Calculated properties

Crystal	Symmetry	System	Method	Remark	Result
Sr5Sn3	Fmmm	neutral Sr vacancy (5-fold site), 32-atom cell	r2SCANh	doubtful	calculated max. energy gap near E_F 0.277 eV; calculated energy gap between occupied and unoccupied states 0.277 eV; net magnetic moment of the simulation cell (spin only) 2 Bohr magnetons
NbMn4P2	P42/mnm	(001) surface, 7.2 Å film	HSE06 hybrid DFT	-	calculated energy gap 0.00 eV
Au3Ag	Cmmm	V_Au× (next to 4 Ag and 8 Au), 32-atom host supercell, Au-rich regime	MACE-MPA-0 (machine-learned potential)	-	formation enthalpy 0.63 eV
Mg2YAg	Cmcm	V_Mg×, 32-atom supercell	r2SCAN+SOC	-	N(E) within ~0.4 eV of E_F 0.610 states/eV per atom